First-principles data

With RPBE on rescaled PBEsol geometries, we obtain for a free-standing 1 nm diameter [100] nanowire of Ni in Fm-3m (26 atoms per repeat) (remark: not checked against measurements) an excess energy with respect to bulk at 0 K of 0.580 eV atom⁻¹ and a (E − E_bulk)/A at 0 K (A the nominal surface area) of 2.12 J/m2.
Calculations on a free-standing 3.04 nm thick (112) film of TaP in I41md (28 atomic layers, unlike faces with the top one Ta-terminated) with r2SCAN meta-GGA (remark: not checked against measurements; magnetic here, unlike the bulk, perhaps spuriously) yield an excess energy with respect to bulk at 0 K of 0.152 eV atom⁻¹ and a (E − E_bulk)/A at 0 K (A the nominal surface area) of 2.35 J/m2.